Calculated properties

At the r2SCAN level, Hf2NbFe (Amm2, orthorhombic) shows a formation enthalpy of -0.03 eV atom⁻¹.
According to r2SCAN, KSr5Ti4V2N12 (P4mm) has an atomic volume of 14.3 Å³ per atom.
At the r2SCAN level, BaSn2AsN (Pna21, orthorhombic) shows a theoretical Eg of 0.98 eV.
According to r2SCAN+rVV10, PtSnF7 (C2, monoclinic) has a net spin moment of 0.00 Bohr magnetons per atom.
According to r2SCAN, Nb2SiO7 (P-1, triclinic) has a formation enthalpy of -2.91 eV atom⁻¹.
According to r2SCAN+rVV10, the (0 0 1) surface plane of Nb2VSe9 (P21/m, monoclinic) has a surface energy of 0.29 J m⁻².
At the r2SCAN+rVV10 level, PdCu2Sb2 (P63/mmc, hexagonal) shows a theoretical Eg of 0.00 eV.
According to r2SCAN, FeRu2B (P-6m2, hexagonal) has a largest atomic magnetic moment of 3.06 μ_B, a μ_0M_s of 0.00 T, a modulus of the electron spin polarization P(EF) of 0.00 % and an energy gain of the FM state over the most stable alternative spin configuration of -183.7 meV per magnetic atom.
At the PBEsol level, V4BeC4 (I4/m) shows a net spin moment of 0.00 Bohr magnetons per atom.
According to r2SCAN+rVV10, Sb2SiS5 (P-1, triclinic) has a net spin moment of 0.00 Bohr magnetons per atom.
According to r2SCAN+rVV10, AgNbSiS4 (Amm2, orthorhombic) has an atomic volume of 19.1 Å³ per atom.
At the r2SCAN+DMFT at 600 K level, Ba3Nb2Mo2O12 (C2/c, monoclinic) (double counting: following, bands: r2scan, kelvin: 600) shows a proportion of states on the magnetic ions at the poorer edge of the DMFT band gap, defined as 0 if the gap is absent or set by a broad band of 0.00 %.
According to r2SCAN, Co3Rh2Pd (R32, rhombohedral) has a net spin moment of 1.32 Bohr magnetons per atom.
According to r2SCAN+rVV10, Zr2O4(CO2) (P-1, triclinic) has a density ρ of 4.41 g cm⁻³, a signed distance to the hull of all other phases (positive above) of 45 meV per atom and a cohesive energy per atom of 7.04 eV atom⁻¹.
At the r2SCAN level, Li6BeI8 (Fm-3m, cubic) shows a modulus of rigidity of 11 GPa and a Young's modulus of 28 GPa.
At the r2SCAN level, V10Si6B (P-31m) shows a bulk modulus B0 of 213 GPa.